compound; system; method; remark; oxygen-17 quadrupolar coupling C_Q [MHz]
low-density amorphous structure of InGaZnO₄ at 5.24 grams per cubic centimetre; O atom (bonded to 1 Ga and 2 Zn at 1.84 to 1.90 Å), pristine structure from quench run 5; HSE06 on r2SCAN geometries; "such values missed their lab check; a learned potential made the glass"; 4.92